CaIn8La3 in R3m by MACE-MPA-0 (machine-learned potential) → formation energy -0.45 eV/atom
Ir2Si2Sr in I4/mmm, neutral N interstitial defect (N_i), supercell size: 25 atoms by r2SCAN+SOC → density of states within about 0.4 eV of the Fermi level 0.291 states/eV per atom
CdNa2Se4Si in I-42m by HSEsol → hole mass (harmonic mean over directions) 0.870 m_e
yttrium orthoscandate(10-11) in R-3, film thickness 13.6 Å by r2SCAN+D3(BJ)-ATM → ionization energy 4.85 eV